Simulation summary

Crystal	Case	Theory	Remark	Result
single sulfur atom substituted into the titanium lattice 2.2 Å beneath the (0001) face	-	rev-vdW-DF2	magnetic, but relaxed without spin; a whole plane shifted sideways, so it may depend on the slab's size	z(S) − z(top atoms of clean surface) -2.54 Å; off-site displacement of S 0.58 Å; minimum S–Ti interatomic distance 2.48 Å; q$_{Bader}$(S) -1.66 e; maximum relaxation distance of any host atom 0.88 Å
sulfur replacing one titanium atom 2.8 Å below the C54 TiSi$_2$(131) surface terminated by silicon and titanium	off-site relaxation of S, indices for a cell with a < b < c	rev-vdW-DF2	metastable, as a structure with a displaced host atom lies lower	z(S) − z(top atoms of clean surface) -2.52 Å; off-site displacement of S 0.97 Å; minimum S–Si interatomic distance 2.18 Å; minimum S–Ti interatomic distance 2.49 Å; q$_{Bader}$(S) -1.30 e; maximum relaxation distance of any host atom 0.49 Å
single S_Si substitutional defect in the first atomic layer of tetragonal MoSi$_2$(110) with mixed Mo/Si termination	sulfur relaxes away from the ideal site	rev-vdW-DF2	-	z(S) − z(top atoms of clean surface) 1.17 Å; off-site displacement of S 1.67 Å; minimum S–Si interatomic distance 2.13 Å; minimum S–Mo interatomic distance 2.55 Å; q$_{Bader}$(S) -1.06 e; maximum relaxation distance of any host atom 0.28 Å
S-for-Ti substitution at one site 0.2 Å below the TiN(100) surface	sulfur relaxes away from the ideal site	rev-vdW-DF2	run without spin, though it may be magnetic; metastable, as the impurity lies over 1 eV lower away from the site	z(S) − z(top atoms of clean surface) 0.99 Å; off-site displacement of S 1.62 Å; minimum S–N interatomic distance 1.74 Å; minimum S–Ti interatomic distance 2.35 Å; q$_{Bader}$(S) 0.52 e; maximum relaxation distance of any host atom 0.20 Å